amorphous Al2O3 with 7.2 OH per nm², MoF6 adsorbed on a full inhibitor layer of (dimethylamino)trimethylsilane (bound by SiMe3(NMe2) + H* → SiC3H9* + C2H7N; 2.7 per nm²), less one molecule per cell,, 1.11 nm² cell; transition-state theory on HSE06-D3(BJ)//r²SCAN+rVV10 (remark: not checked against measurements; one patch of a glass that a learned potential made; the slab has a lower form; with estimated vibrations); activation energy of non-dissociative desorption at 400 °C (Arrhenius): 0.88 eV; lg(k_des/s⁻¹), molecular desorption, T = 250 °C: 9.3; lg(k_des/s⁻¹), molecular desorption, T = 400 °C: 11.2; lg(k_des/s⁻¹), molecular desorption, T = 550 °C: 12.4
clean (0001) facet of Ru, bis(ethylcyclopentadienyl)ruthenium adsorbed on a full inhibitor layer of butylamine (bound by BuNH2 → C4H10N* + ½ H2; 2.5 per nm²), A = 1.57 nm² per cell; transition-state theory on optB88-vdW//r²SCAN+rVV10 (remark: not checked against measurements; with estimated vibrations); activation energy of non-dissociative desorption at 250 °C (Arrhenius): 0.93 eV; lg(k_des/s⁻¹), molecular desorption, T = 150 °C: 7.2; lg(k_des/s⁻¹), molecular desorption, T = 250 °C: 9.3; lg(k_des/s⁻¹), molecular desorption, T = 350 °C: 10.7
amorphous TiO2 film surface with an areal OH density of 4.1/nm², tricarbonyl(2,3-dimethylbutadiene)ruthenium adsorbed, A = 1.46 nm² per cell; transition-state theory on rev-vdW-DF2//r²SCAN+rVV10 (remark: not checked against measurements; one patch of a glass that a learned potential made); activation energy of non-dissociative desorption at 250 °C (Arrhenius): 0.70 eV; lg(k_des/s⁻¹), molecular desorption, T = 150 °C: 9.8; lg(k_des/s⁻¹), molecular desorption, T = 250 °C: 11.5; lg(k_des/s⁻¹), molecular desorption, T = 350 °C: 12.5
methylated amorphous SiO2 (a model of SiOCH), with 2.8 Si-CH3 and 1.4 OH per nm², AlCl3 adsorbed on a full inhibitor layer of (dimethylamino)trimethylsilane (bound by SiMe3(NMe2) + H* → SiC3H9* + C2H7N; 0.7 per nm²), 1.45 nm² cell; transition-state theory on rev-vdW-DF2//r²SCAN+rVV10 (remark: not checked against measurements; one patch of a glass that a learned potential made; the slab may have a lower form; with estimated vibrations); activation energy of non-dissociative desorption at 250 °C (Arrhenius): 0.98 eV; lg(k_des/s⁻¹), molecular desorption, T = 150 °C: 6.3; lg(k_des/s⁻¹), molecular desorption, T = 250 °C: 8.6; lg(k_des/s⁻¹), molecular desorption, T = 350 °C: 10.1
amorphous Si3N4 with 4.3 NH2 and 4.3 NH per nm², WCl5 adsorbed on a full inhibitor layer of acetic acid (bound by AcOH + NH2* → C2H3O2* + NH3; 4.3 per nm²), less one molecule per cell,, 1.16 nm² cell; transition-state theory on r²SCAN+rVV10 (remark: not checked against measurements; one patch of a glass that a learned potential made; the slab has a lower form; with estimated vibrations); activation energy of non-dissociative desorption at 400 °C (Arrhenius): 1.32 eV; log₁₀ of the Arrhenius prefactor for desorption of the intact molecule, in s⁻¹, at 400 °C: 18.1; lg(k_des/s⁻¹), molecular desorption, T = 250 °C: 5.4; lg(k_des/s⁻¹), molecular desorption, T = 400 °C: 8.2; lg(k_des/s⁻¹), molecular desorption, T = 550 °C: 10.0
clean (110) facet of W, MoCl5 adsorbed on a full inhibitor layer of ethanethiol (bound by EtSH → C2H5S* + ½ H2; 6.1 per nm²), less one molecule per cell,, A = 1.48 nm² per cell; transition-state theory on rev-vdW-DF2//r²SCAN+rVV10 (remark: not checked against measurements; the inhibitors move aside, over an unknown barrier; with estimated vibrations); activation energy of non-dissociative desorption at 400 °C (Arrhenius): 3.74 eV; lg(k_des/s⁻¹), molecular desorption, T = 250 °C: -17.4; lg(k_des/s⁻¹), molecular desorption, T = 400 °C: -9.3; lg(k_des/s⁻¹), molecular desorption, T = 550 °C: -4.2
amorphous Ta2O5 with 4.7 OH per nm², MoCl5 adsorbed on a full inhibitor layer of ethanol (bound by EtOH + OH* → C2H5O* + H2O; 4.7 per nm²), less one molecule per cell,, 1.27 nm² cell; transition-state theory on r²SCAN+rVV10 (remark: not checked against measurements; it binds more strongly between the inhibitors; one patch of a glass that a learned potential made; rates may be too high at low temperature; the slab has a lower form; with estimated vibrations); activation energy of non-dissociative desorption at 400 °C (Arrhenius): 1.02 eV; log₁₀ of the Arrhenius prefactor for desorption of the intact molecule, in s⁻¹, at 400 °C: 16.9; lg(k_des/s⁻¹), molecular desorption, T = 250 °C: 7.1; lg(k_des/s⁻¹), molecular desorption, T = 400 °C: 9.3; lg(k_des/s⁻¹), molecular desorption, T = 550 °C: 10.7
clean (111) facet of Cu, (cyclopentadienyl)tris(dimethylamido)hafnium adsorbed on a full inhibitor layer of acetylacetone (enol) (bound by Hacac → C5H7O2* + ½ H2; 2.7 per nm²), less one molecule per cell,, A = 1.48 nm² per cell; transition-state theory on r²SCAN+rVV10 (remark: not checked against measurements; with estimated vibrations); activation energy of non-dissociative desorption at 250 °C (Arrhenius): 1.02 eV; log₁₀ of the Arrhenius prefactor for desorption of the intact molecule, in s⁻¹, at 250 °C: 19.1; lg(k_des/s⁻¹), molecular desorption, T = 150 °C: 6.9; lg(k_des/s⁻¹), molecular desorption, T = 250 °C: 9.2; lg(k_des/s⁻¹), molecular desorption, T = 350 °C: 10.8